Computed values

Calculations on tetragonal ordered K0.5Na0.5MgAs in P4mm, #99 with DFT (PBEsol) yield a V/N of 24.7 Å3/atom.

Calculations on cubic HfIrSn in F-43m, #216 with r2SCAN meta-GGA yield a unit-cell parameter a of 6.326 angstrom, a mass per unit volume of 12.84 g/cm3 and an average distance from each atom to its closest neighbor of 2.739 angstrom.

Calculations on rhombohedral molybdenum(III) oxide (Mo2O3) in R-3c, #167 (+0.5% uniaxial strain parallel to [11-20]) with r²SCAN+SOC yield a V/N of 10.5 Å3/atom.

Calculations on delafossite CuInO2 in R-3m (-0.5% uniaxial strain along [0001]) with HSE06 hybrid DFT yield a calculated minimum direct energy gap of 2.647 eV.

With DFT-LDA, we obtain for monoclinic ordered In0.5Al0.5Se in Cc, #9 (remark: doubtful: it relaxed to a cell whose proportions differ from the given one's by over 8%) an electron band mass of 0.28 m0.

Calculations on ZnSiAs2 in R3m with PET-OMat-S (machine-learned potential) (remark: without LO-TO splitting) yield a highest Γ-point phonon frequency of 417 cm⁻¹.

With PBEsol+DMFT, we obtain for PtNi2Si2 in P4/mbm a largest long-lived d-shell local moment in the paramagnetic state of 0.000 Bohr magnetons, a maximum equal-time d-shell moment of 0.945 Bohr magnetons and a mass enhancement factor of 1.083.

Calculations on orthorhombic BeZnSe2 in Pmn21, #31 with HSE06 hybrid DFT yield a calculated band-gap energy of 3.40 eV.